First-principles data

Formula & System & Theory & Remark & Log10 of the uptake rate on W(110) over that on SiO2 (150 °C) & Log10 of the uptake rate on W(110) over that on SiO2 (250 °C) & Log10 of the uptake rate on W(110) over that on SiO2 (350 °C) \\
\hline
clean (110) surface of tungsten in comparison with amorphous SiO$_{2}$ bearing 4.1 OH per square nanometer & initial uptake of (cyclopentadienyl)tris(dimethylamido)hafnium after the inhibitor isopropanol (100 Pa; a layer with a one-molecule gap in each cell wherever it stays), precursor at 10 Pa & transition-state theory on optB88-vdW//r2SCAN+rVV10 (no better than guessing on published processes) & r2SCAN+rVV10 missed its lab check on sticking probabilities; first steps on ideal surfaces, not a film's selectivity; one patch of a glass that a learned potential made; the slab has a lower form; this approach missed its lab check on selectivity; uptake on SiO2 is rough; uptake on W(110) is rough & -12.8 & -12.5 & -12.2 \\